formula & space group & system & experiment & theory & remark & result \\
\hline
BeHg3Te4 & P-43m & Ga atom occupying a Hg lattice site (Ga_Hg), 1-in-12 replacement & - & DFT (PBEsol) & doubtful & ΔE_sub -0.07 eV \\
Fe8In & C2/m & - & - & PBEsol+DMFT & - & highest long-lived on-site d-electron moment in the paramagnetic (PM) phase 2.000 Bohr magnetons; largest equal-time local magnetic moment of any d shell 2.455 Bohr magnetons \\
KO (potassium peroxide) & Cmce & (110) slab, 7.2 Å thin film & - & PBEsol+D3(BJ) & - & ionization potential (IP) 2.25 eV \\
Cu3Ag6Pd3Sn4 & Cm & - & - & DFT (PBEsol) & - & ΔEf -0.13 eV/atom \\
ScVO3 & Pnma & - & - & DFT (PBEsol) & - & ΔEf -2.94 eV/atom \\
Pb6S2Se3Te & P3m1 & neutral Pb monovacancy (V_Pb) (site 6 of 6), periodic cell with 36 atoms & - & DFT (r2SCAN) & - & mean radial displacement of the defect's first coordination shell (positive outward) 0.153 Å; largest displacement of a host atom 0.208 Å \\
Pt3Si & Pnma & (001) slab, 8.3 Å thin film & - & DFT (r2SCAN) & - & computed bandgap energy 0.00 eV \\
NbRh & Pmma & (001) slab, 14.4 Å thin film & bulk NbRh (L1_0, P4/mmm): band gap 0 eV (a metal, no gap) & HISS & - & computed bandgap energy 0.00 eV \\
LaBi3 & I4/mmm & (100) slab, 4.7 Å thin film & - & DFT (r2SCAN) & - & γ_surf 0.53 J m⁻² \\
Zr2Ti2C3 & C2/m & (001) slab, 10.5 Å thin film & - & HSEsol & - & computed bandgap energy 0.00 eV \\
AgInTe2 & P3m1 & (11-20) surface, 9.1 Å film & - & DFT (PBEsol) & - & ionization potential (IP) 5.16 eV \\
Mg2Cu4Si2S2SbTe5 & P1 & dopants far apart & - & MS-B86bl & doubtful: it includes the strain energy of another functional's geometry & pair binding energy (negative = bound) -0.029 eV \\
Sr2Pt3NiAl4 & C222 & Hf atom occupying a Sr lattice site (Hf_Sr), 1-in-6 replacement & - & r2SCAN+SOC & doubtful: it includes the strain energy of another functional's geometry & ΔE_sub 0.96 eV \\
BaLaTe2 & P6_3/mmc & neutral La monovacancy (V_La), periodic cell with 32 atoms & - & DFT (r2SCAN) & - & D(E) averaged from about 0.4 eV below to about 0.4 eV above EF 0.417 states/eV per atom \\
TiSi2C3 & Imm2 & - & - & optB86b-vdW & doubtful & harmonic mean of the directional hole effective masses 1.435 m0 \\
GaSnBi & I4mm & - & - & DFT (PBEsol) & - & ΔEf 0.04 eV/atom \\
InGa4AlP6 & Pmm2 & neutral Ga monovacancy (V_Ga) (site 2 of 4), periodic cell with 24 atoms & - & DFT (LDA) & - & computed largest energy gap near the Fermi level 1.059 eV; computed energy of the lowest unoccupied state relative to the highest occupied state 0.000 eV \\
LuPb2 & I4/mmm & (101) slab, 10.9 Å thin film & - & hybrid DFT (HSE06) & - & computed bandgap energy 0.00 eV \\
Ti6N2O & P-31m & (10-10) surface, 8.9 Å film & - & DFT (PBEsol) & - & γ_surf 2.84 J m⁻² \\
Pb4SnTe5 & I4/mmm & (100) slab, 9.1 Å thin film & - & DFT (r2SCAN) & - & ionization potential (IP) 4.67 eV \\
In3Se2 & Fdd2 & - & - & DFT (PBEsol) & - & average volume per atom 25.1 Å³/atom \\
stishovite (silica) & P4_2/mnm & Na atom occupying a Si lattice site (Na_Si), 1-in-16 replacement & - & DFT (PBEsol) & - & ΔE_sub 10.93 eV \\
HfCoSi & Pnma & Al substituting for Co, 1 in 8 & - & DFT (r2SCAN) & - & a-axis lattice constant 6.388 Å; unit-cell parameter b 3.799 Å; unit cell dimension c 7.142 Å; average distance from the dopant site to its 4 nearest neighbors 2.483 Å; volume change per atom 1.597 % \\
delafossite copper indium oxide & R-3m & Ru atom occupying an In lattice site (Ru_In), 1-in-7 replacement & - & DFT (r2SCAN) & - & net magnetic moment of the simulation cell (spin only) 1 Bohr magnetons; largest atomic spin magnetic moment 0.865 Bohr magnetons \\
Pt7In & Fm-3m & Ga atom occupying an In lattice site (Ga_In), 1-in-8 replacement & - & DFT (r2SCAN) & - & ΔE_sub -0.11 eV \\
GaB5P6 & P3m1 & O substituting for P (site 2 of 6), 5.56% O & - & hybrid DFT (HSE06) & - & D(E) averaged from about 0.4 eV below to about 0.4 eV above EF 0.042 states/eV per atom \\
SrBi2O6 & P-31m & Hf atom occupying a Bi lattice site (Hf_Bi), 1-in-6 replacement & undoped SrBi2O6 (P-31m): optical gap 1.93 eV (diffuse reflectance) & hybrid DFT (HSE06) & - & computed largest energy gap near the Fermi level 2.357 eV; computed energy of the lowest unoccupied state relative to the highest occupied state 0.000 eV; net magnetic moment of the simulation cell (spin only) 1 Bohr magnetons; largest atomic spin magnetic moment 0.156 Bohr magnetons \\
Ga4SnSb2Te & I-42m & Bi atom occupying a Te lattice site (Bi_Te), 1-in-4 replacement & - & r2SCAN+D3(BJ)-ATM & - & ΔE_sub 0.96 eV \\
L12 TiPt3 & Pm-3m & - & - & mTASK & - & D(E) averaged from about 0.2 eV below to about 0.2 eV above EF 0.295 states/eV per atom; Fermi velocity averaged over the Fermi surface 3.209 10⁵ m/s \\
BaMg2AgSi & I4mm & - & - & PET-OMat-S (machine-learned potential) & - & modulus of rigidity (Hill average) 21.86 GPa; VRH Young's modulus 55.42 GPa; elastic constant C11 73.27 GPa; elastic constant C12 17.52 GPa; elastic constant C13 29.63 GPa; elastic constant C33 57.58 GPa \\
Y2Rh3Si & P63/mmc & - & - & PET-OMat-S (machine-learned potential) & - & modulus of rigidity (Hill average) 52.44 GPa; VRH Young's modulus 139.3 GPa; elastic constant C11 224.8 GPa; elastic constant C12 69.21 GPa; elastic constant C13 99.30 GPa; elastic constant C33 232.3 GPa \\
Ba2Au5Ge3 & P-4m2 & neutral Ar at an interstitial site (Ar_i), periodic cell with 30 atoms & - & HSE12s & - & D(E) averaged from about 0.4 eV below to about 0.4 eV above EF 0.281 states/eV per atom \\